Simulation summary

Calculations on the reaction HCOOH* → HCOO* + H* on Ru(10-15) precovered with 0.6 p-cymene per nm² (1.69 nm² cell, cymene: p-cymene) with harmonic transition-state theory on r2SCAN+rVV10//rev-vdW-DF2 (remark: the same calculation in rev-vdW-DF2 missed its lab check on clean surfaces' barriers; the search may have missed a lower arrangement of the layer; any barrier to entering the layer is left out) yield a log10 of the reaction probability per collision from the gas (300 °C, if the layer doesn't block it) of 0.0. With TASK on r2SCAN+rVV10 geometries, we obtain for HfS2 (P-3m1) with Nb on 4.17% of the Hf sites (6.2×10²⁰ cm⁻³) (bulk layered crystal, periodic array of neutral dopants, at the undoped r2SCAN+rVV10 lattice, site symmetry 2/m, no spin-orbit coupling) (remark: not checked against measurements; another form is close in energy, and other methods may prefer it) a magnetic moment per dopant of 1 μB, a magnetic moment on Nb of 0.71 μB and a magnetic moment on Nb's neighbors of -0.04 μB. With transition-state theory on rev-vdW-DF2//r2SCAN+rVV10, we obtain for the reaction O-WF5* + glycol → O-WF4(OCH2CH2OH)* + HF (co-reactant's ligand exchange; following O-H* + WF6 → O-WF5* + HF; the grafted W is bonded to one O of the surface) on α-cristobalite SiO2(101) at a hydroxyl coverage of 4.9 nm⁻² (one OH per silanol Si) (1.63 nm² supercell) (remark: r2SCAN+rVV10 missed its lab check on barriers) a log10 of the rate of crossing the barrier in s⁻¹ (from the gas at 1 Torr, per free site, 200 °C) of 0.3, a log10 of the rate of crossing the barrier in s⁻¹ (from the gas at 1 Torr, per free site, 300 °C) of -0.2, a log10 of the rate of crossing the barrier in s⁻¹ (from the gas at 1 Torr, per free site, 400 °C) of -0.5, a log10 of the rate constant of crossing the barrier in s⁻¹ (from the adsorbed state, 100 °C) of 0.7, a log10 of the rate constant of crossing the barrier in s⁻¹ (from the adsorbed state, 200 °C) of 2.7 and a log10 of the rate constant of crossing the barrier in s⁻¹ (from the adsorbed state, 300 °C) of 4.0. Calculations on the Ge_Se defect in cubic Zn3MgSe4 (P-43m) (ordered phase of the alloy) with HSE06 hybrid DFT (remark: this charge state isn't settled) yield a distance from the Ge atom to its nearest neighbour, Se (charge +4) of 2.52 Å, a displacement of the Ge atom from the lattice site (charge +4) of 2.51 Å, a distance from the Ge atom to its nearest neighbour, Zn (charge +1) of 2.41 Å, a displacement of the Ge atom from the lattice site (charge +1) of 0.73 Å, a distance from the Ge atom to its nearest neighbour, Zn (charge 0) of 2.42 Å and a displacement of the Ge atom from the lattice site (charge 0) of 0.14 Å. With r2SCAN meta-GGA, we obtain for an O atom (bonded to 3 Ga; 3.92 Å from the defect) at interstitial H (charge -1; as a hydroxyl; nearest metals Ga at 2.4 Å, Ga at 2.6 Å, Zn at 2.6 Å, Ga at 2.7 Å and Zn at 2.9 Å) in amorphous GaZnO_x (Ga/Zn = 5/1) (remark: not checked against measurements; a learned potential made the glass; metals trap two of the electrons; includes a lasting rearrangement of the glass; without the cell's charged background, about 0.2 eV higher per unit of positive charge; with the core hole its sign may differ) an initial-state O 1s binding-energy shift (relative to its element's mean in the defect-free film) of 0.39 eV and an initial-state O 1s binding-energy shift (relative to the same atom without the defect) of -0.06 eV. Calculations on the dissociation of adsorbed CH3OH into adsorbed CH3O and H on Rh(211) at an EtCp precoverage of 1.7 nm⁻² (surface cell area 1.78 nm²) with r2SCAN+rVV10//rev-vdW-DF2 (remark: the same calculation in rev-vdW-DF2 missed its lab check on clean surfaces' barriers; the slab's lower magnetic state isn't used; the clean surface's cell may differ in width) yield an energy of the transition state less that on the clean surface, both relative to the gas of 0.12 eV. With HSE06-D3(BJ)//r2SCAN+rVV10, we obtain for the etch step CCl4(g) → CCl3 (near the surface, with no covalent bond to it) + Cl (on 1 Si), with the surface's N-Si and N-Si parted (CCl4 breaking its C-Cl bond) on bare β-Si3N4(10-10) (1.32 nm² cell) a calculated gap of the thin slab with its surface states (before the step) of 2.74 eV, a highest occupied level of the slab (before the step, relative to vacuum) of -5.70 eV and a lowest unoccupied level of the slab (before the step, relative to vacuum) of -2.96 eV. With ωB97M-V//PBE0-D3(BJ), we obtain for the gas-phase reaction Mo(CO)5(CNMe) → Mo(CO)4(CNMe) + CO (CNMe: methyl isocyanide) (remark: this method missed its lab check) a Gibbs energy of reaction at 500 K and 1 bar of 71 kJ/mol and a Gibbs energy of reaction at 700 K and 1 bar of 38 kJ/mol. With ωB97X-D3(BJ), we obtain for the encounter complex in the gas-phase protolytic reaction of Ta(OH)Cl4 with H2O yielding Ta(OH)2Cl3 and HCl (singlet spin state) an entropy at 298 K and 1 bar relative to the separated reactants of -134.2 J/(mol K) and a total Hirshfeld charge on the first reactant's atoms of -0.23 e. Calculations on the reaction Al(N(CH3)2)3* → Al(N(CH3)2)2* + N(CH3)2* on Al-terminated θ-CuAl2(001) precovered with 15.9 Al per nm² (1.83 nm² cell) with RPBE//rev-vdW-DF2 (remark: the surface itself rearranges) yield an energy of the transition state relative to the gas-phase reactant of -0.60 eV and an energy of the transition state less that on the clean surface, both relative to the gas of -0.13 eV. With LAK on r2SCAN geometries, we obtain for a Ga atom (bonded to 5 O at 1.86 to 2.00 Å) in amorphous In-Ga oxide (In:Ga = 3:1) (defect-free, quenched sample 7) (remark: such values missed their lab check; a learned potential made the glass) a quadrupole coupling C_Q of ⁷¹Ga of 19.6 MHz. Calculations on gaseous SbCl2(SMe) (name: dichloro(methanethiolato)antimony) with binary-encounter-Bethe (BEB) theory on G0W0 levels//ωB97X-D3(BJ) (remark: this method missed its lab check) yield a peak total electron-impact ionization cross section of 18.5 Å².